## Cs2Li2GeO4 (space group P-1), holes
HSE06+SOC results
remark: The holes are so heavy that they may hop rather than move in bands, which the calculation assumes
S at carrier concentration 1e+18 cm⁻³ and T = 900 K: 818 uV/K
S at carrier concentration 1e+19 cm⁻³ and T = 900 K: 619 uV/K
S at carrier concentration 1e+20 cm⁻³ and T = 900 K: 421 uV/K
S at carrier concentration 1e+21 cm⁻³ and T = 900 K: 224 uV/K